According to r2SCAN with HSE06's shift, glassy silicon barium oxynitride (Si<sub>0.79</sub>Ba<sub>0.21</sub>O<sub>0.488</sub>N<sub>0.868</sub>) (remark: a learned potential made the glass) has a calculated optical band gap (Tauc) of 4.37 eV and a n at 633 nm of 1.871.
At the r2SCAN meta-GGA level, glassy Ge<sub>0.3</sub>Ga<sub>0.25</sub>Sn<sub>0.25</sub>W<sub>0.2</sub>O<sub>2.08</sub> (remark: a learned potential made the glass) shows a total dielectric constant (electronic + ionic) of 9.70.